formula  symmetry  method  result
InO$_{6}$Sr$_{2}$V  P4/mmm, #123  DFT (PBE)  N(E) within ~0.2 eV of E$_{F}$ 0.085 states/eV per atom
Lu2CH2  I-4m2  DFT (PBEsol)  formation energy -0.2 eV/atom